DFT results

The complex formed by a Ca-on-Ga substitution and a N-site vacancy in wurtzite gallium nitride (P63mc) (defect charge of +2) was studied in r²SCAN (remark: the vacancy's electrons may be shared out unevenly), where its mean Bader charge per atom for 3 N atoms lying 2.7 Å from the defect center equals -1.65 e, its mean Bader charge per atom for 3 Ga atoms lying 2.8 Å from the defect center equals 1.45 e, its q_Bader(N) for one atom 3.0 Å from the defect center equals -1.61 e, its q_Bader(Ga) for one atom 3.1 Å from the defect center equals 1.61 e, its mean Bader charge per atom for 4 N atoms lying 3.3 Å from the defect center equals -1.59 e and its mean Bader charge per atom for 2 Ga atoms lying 3.4 Å from the defect center equals 1.62 e. An N atom (in H3N2; bonded to H and N, and to Ga of the surface; accepting an H bond from O) of the adsorbed product of the step OH* + N2H4 → NHNH2* + H2O on hydroxylated β-Ga2O3(010) surface with 5.8 terminal and 5.8 bridging OH groups per nm² (adsorbed at a surface density of 0.73 × 10¹⁴ per cm²) was studied in r2SCAN on r2SCAN+rVV10 geometries (remark: the product may have lower forms), where its Bader charge on N in the ground state equals -0.92 e, its Bader charge on N in the core-hole state, including the charge of the hole equals -0.92 e and its adsorbate's uptake of Bader electrons in response to core ionisation (overstates the charge transfer) equals 0.35. An N atom (in C7H13N2Ti; bonded to 2 C and Ti; accepting an H bond from N) of the adsorbed product of the step N-Ti(C5H5)(NMe2)2* + NH3 → N-Ti(C5H5)(NH2)(NMe2)* + HNMe2 (earlier: TiCp(NMe2)3 binds at N-H and loses NMe2 as HNMe2) on TiN(111) with NH adsorbed at 100% of the lattice positions that the next N atoms would occupy (adsorbed at a surface density of 1.08 × 10¹⁴ per cm²) was studied in r2SCAN on r2SCAN+rVV10 geometries (remark: an idealized termination; the product may have lower forms), where its Bader charge on N in the ground state equals -1.23 e. Within r2SCAN on r2SCAN+rVV10 geometries, an N atom (in a molecule with no bond to the surface; bonded to 2 H and C; accepting an H bond from O, donating 2 H bonds to O) of intact adsorbed tBuNH2 on a-SiO2 with OH coverage of 4.1 nm⁻² (adsorbed at a surface density of 0.69 × 10¹⁴ per cm²) (remark: one small patch, and a learned potential made the glass; the surface is metastable, as it has a lower form; at best metastable, as a reacted form is lower) is found to have a Bader charge on N in the ground state of -1.23 e, a Bader charge on N in the core-hole state, including the charge of the hole of -1.25 e and an adsorbate's uptake of Bader electrons in response to core ionisation (overstates the charge transfer) of 0.17.